Simulation summary

Calculations on Ga on In's site in InAlP2 [P-4m2] with r²SCAN yield a Bader charge of the Ga atom in charge state 0 of 0.94 e.